DFT results

## CaRh$_6$Sn$_3$Si (space group No. 187)
DFT-r2SCAN results
field gradient Vzz (Ca): -1.02 ×10²¹ V/m²
field gradient's asymmetry (Ca): 0.00
quadrupole coupling size (Ca): 1.01 MHz
highest NQR line (Ca): 0.216 MHz
field gradient Vzz (Sn): 12.8 ×10²¹ V/m²
field gradient's asymmetry (Sn): 0.62

## LiEuMo$_2$O$_8$ (space group No. 13)
DFT-r2SCAN results
field gradient Vzz (Li): -0.122 ×10²¹ V/m²
field gradient's asymmetry (Li): 0.92
quadrupole coupling size (Li): 0.118 MHz
highest NQR line (Li): 0.067 MHz
field gradient Vzz (Mo): 13.9 ×10²¹ V/m²
field gradient's asymmetry (Mo): 0.90

## (SeCl3)(AsF6) (space group P21/c)
r²SCAN+rVV10 results
field gradient Vzz (As): -0.44 ×10²¹ V/m²
field gradient's asymmetry (As): 0.16
quadrupole coupling size (As): 3.32 MHz
highest NQR line (As): 1.67 MHz
field gradient Vzz (Se): -26.5 ×10²¹ V/m²
field gradient's asymmetry (Se): 0.04

## BaMnGa$_2$Ge (space group No. 123)
DFT-r2SCAN results
field gradient Vzz (Ge): -16.3 ×10²¹ V/m²
field gradient's asymmetry (Ge): 0.00
quadrupole coupling size (Ge): 77.2 MHz
highest NQR line (Ge): 12.9 MHz

## ScMg2Rh2 (space group Cmmm)
DFT-r2SCAN results
field gradient Vzz (Sc): -1.13 ×10²¹ V/m²
field gradient's asymmetry (Sc): 0.37
quadrupole coupling size (Sc): 6.03 MHz
highest NQR line (Sc): 1.27 MHz
field gradient Vzz (Mg): 0.90 ×10²¹ V/m²
field gradient's asymmetry (Mg): 0.56

## Ni5Ga4Al (space group P4/mmm)
DFT-r2SCAN results
field gradient Vzz (Al): 0.44 ×10²¹ V/m²
field gradient's asymmetry (Al): 0.00
quadrupole coupling size (Al): 1.55 MHz
highest NQR line (Al): 0.464 MHz

## Sr$_2$Mg$_{12}$Al$_7$ (space group No. 147)
DFT-r2SCAN results
field gradient Vzz (Sr): 3.31 ×10²¹ V/m²
field gradient's asymmetry (Sr): 0.00
quadrupole coupling size (Sr): 24.4 MHz
highest NQR line (Sr): 4.07 MHz

## AgCrHfS$_4$ (space group No. 8)
DFT-r2SCAN results
field gradient Vzz (Ag): -4.66 ×10²¹ V/m²
field gradient's asymmetry (Ag): 0.21
field gradient Vzz (Cr): 1.14 ×10²¹ V/m²
field gradient's asymmetry (Cr): 0.35
quadrupole coupling size (Cr): 4.12 MHz
highest NQR line (Cr): 2.10 MHz

## Ba$_2$Mg(BO$_3$)$_2$ (space group No. 166)
DFT-r2SCAN results
field gradient Vzz (O): -6.61 ×10²¹ V/m²
field gradient's asymmetry (O): 0.67
quadrupole coupling size (O): 4.09 MHz
highest NQR line (O): 1.14 MHz

## BaRh$_4$B$_4$ (space group No. 86)
DFT-r2SCAN results
field gradient Vzz (Ba): 16.5 ×10²¹ V/m²
field gradient's asymmetry (Ba): 0.00
quadrupole coupling size (Ba): 94.4 MHz
highest NQR line (Ba): 47.2 MHz
field gradient Vzz (Rh): 2.77 ×10²¹ V/m²
field gradient's asymmetry (Rh): 0.76

## Li$_3$SbSe$_4$ (space group No. 121)
r²SCAN+rVV10 results
field gradient Vzz (Sb): 0.44 ×10²¹ V/m²
field gradient's asymmetry (Sb): 0.00
quadrupole coupling size (Sb): 5.73 MHz
highest NQR line (Sb): 1.72 MHz
field gradient Vzz (Se): 47.9 ×10²¹ V/m²
field gradient's asymmetry (Se): 0.07

## KLiPuSe$_3$ (space group No. 63)
r²SCAN+rVV10 results
field gradient Vzz (K): 0.115 ×10²¹ V/m²
field gradient's asymmetry (K): 0.80
quadrupole coupling size (K): 0.168 MHz
highest NQR line (K): 0.093 MHz
field gradient Vzz (Li): -0.047 ×10²¹ V/m²
field gradient's asymmetry (Li): 0.70

## Ca$_2$La$_3$Sb$_3$ (space group No. 193)
r²SCAN+rVV10 results
field gradient Vzz (Ca): 1.56 ×10²¹ V/m²
field gradient's asymmetry (Ca): 0.00
quadrupole coupling size (Ca): 1.54 MHz
highest NQR line (Ca): 0.329 MHz
field gradient Vzz (La): -6.53 ×10²¹ V/m²
field gradient's asymmetry (La): 0.38

## C$_{21}$H$_{15}$N$_3$O (space group No. 2)
r²SCAN+rVV10 results
field gradient Vzz (O): 17.2 ×10²¹ V/m²
field gradient's asymmetry (O): 0.71
quadrupole coupling size (O): 10.6 MHz
highest NQR line (O): 2.95 MHz

## Ce3NiS6 (space group Cmc21)
DFT-r2SCAN results
field gradient Vzz (Ni): -5.27 ×10²¹ V/m²
field gradient's asymmetry (Ni): 0.38
quadrupole coupling size (Ni): 20.6 MHz
highest NQR line (Ni): 10.6 MHz

## KTiIO$_6$ (space group No. 149)
DFT-r2SCAN results
field gradient Vzz (K): -1.92 ×10²¹ V/m²
field gradient's asymmetry (K): 0.00
quadrupole coupling size (K): 2.80 MHz
highest NQR line (K): 1.40 MHz
field gradient Vzz (Ti): 2.13 ×10²¹ V/m²
field gradient's asymmetry (Ti): 0.00